Simulation summary

1. thermal ALD of TiSi2 on Si/Ti-terminated C54-TiSi2(131) (axes a < b < c) from TiI4, then Si2Cl6, then H2, doses: 10 Pa for 2 s then 100 Pa for 10 s then 100 Pa for 10 s, with 5 s purges: a mean-field microkinetic model on rev-vdW-DF2 (worse than guessing on published processes) (remark: this model missed its lab check; no growth of TiSi2; that may be false, as this functional puts deposition too far uphill) net number of Si atoms deposited per unit area per cycle at 100 °C 0.00 atoms/nm², net number of Ti atoms deposited per unit area per cycle at 100 °C 0.00 atoms/nm², net number of Si atoms deposited per unit area per cycle at 200 °C 0.00 atoms/nm², net number of Ti atoms deposited per unit area per cycle at 200 °C 0.00 atoms/nm², net number of Si atoms deposited per unit area per cycle at 300 °C 0.038 atoms/nm², net number of Ti atoms deposited per unit area per cycle at 300 °C 0.039 atoms/nm²